{"formula": "BaCaBeSb2", "sg": "No. 36", "case": "at 1 GPa", "xc": "PET-MAD-S 1.6+D3(BJ) (machine-learned potential)", "remark": "without LO-TO splitting", "highest optical phonon frequency at Γ [cm⁻¹]": 386}
{"formula": "TaTiN2", "sg": "No. 157", "xc": "LDA (VWN)", "DOS within ~0.4 eV of E_F [states/eV per atom]": 0.422}
{"formula": "V6AlZn", "sg": "No. 38", "xc": "r2SCAN+rVV10", "remark": "doubtful: it includes the strain energy of another functional's geometry", "ΔH_f [eV/atom]": -0.09}
{"formula": "LaOs2Al2B", "sg": "No. 123", "xc": "PET-OMat-S (machine-learned potential)", "lowest Γ-point phonon frequency excluding acoustic modes (imaginary reported as negative) [cm⁻¹]": 76.17}
{"formula": "Sc2CuAgSe4", "sg": "No. 8", "case": "at 6 GPa", "xc": "MS-B86bl", "cell volume per atom [A^3/atom]": 20.4}
{"formula": "AuGaSTe", "sg": "No. 24", "case": "on the lattice of AgGaSTe", "xc": "DFT-PBEsol", "remark": "without LO-TO splitting", "highest optical phonon frequency at Γ [cm⁻¹]": 297}
{"formula": "MgGa2SiP4", "sg": "I-42m", "case": "on the lattice of MgGa2SiAs4", "xc": "DFT-HSE06", "calculated direct gap E_g,dir [eV]": 1.882}
{"formula": "NaScBi2O6", "sg": "R3", "case": "+3% biaxial strain in the (0001) plane", "xc": "DFT-r2SCAN", "E(ε) − E(0) [meV/atom]": 17.14, "mean in-plane normal stress in the tension-positive convention [GPa]": 6.436}